At the HLE17 level, the (010) surface of Ag2SnSe3 (Imm2) (18.9 Å film) shows an electron affinity of 6.35 eV.